Calculated properties

| Crystal | System | Method | Remark | Electric displacement D at the film center [μC/cm2] |
|---|---|---|---|---|
| tetragonal (P4mm) PbZr0.5Ti0.5O3(001) sandwiched between short-circuited Cr(001) electrodes | 16 cation planes thick, ending in (Zr,Ti)O2 below and PbO above, ordered alloy, bcc Cr strained to fit the film, abrupt single-domain model, polarized toward the top interface | r2SCAN+rVV10 | not checked against measurements; sensitive to spin | 83.6 |
| w-GaN(0001) capacitor with IrO2-terminated SrIrO3(001) electrodes under short-circuit boundary conditions | 8-cation-layer film, cubic perovskite SrIrO3 coherently strained to the film, monodomain | r2SCAN+rVV10 | not checked against measurements; an electrode reconstructed; an interface reacted; sensitive to spin | 132.8 |
| a shorted capacitor of polar (Pca21) Hf0.5Zr0.5O2 (001) between O-ended RuO2(100) electrodes | 8 cation planes thick, ordered alloy, rutile RuO2 strained to fit the film, abrupt single-domain model, polarization counted from cubic fluorite, with 1 O removed for each outermost cation at its top interface, polarized away from the top interface | r2SCAN+rVV10 | not checked against measurements; an electrode reconstructed; sensitive to spin | 50.1 |
| ferroelectric Pca2_1 Hf0.5Zr0.5O2(001) film sandwiched between Ti-terminated TiN(111) electrodes under short-circuit conditions | 8 cation planes thick, ordered alloy, rock-salt TiN strained to fit the film, abrupt single-domain model, polarization counted from cubic fluorite, with V in place of all the outermost cations and 1/2 O added for each outermost cation at its top interface, polarized toward the top interface | r2SCAN+rVV10 | not checked against measurements; sensitive to spin | 64.9 |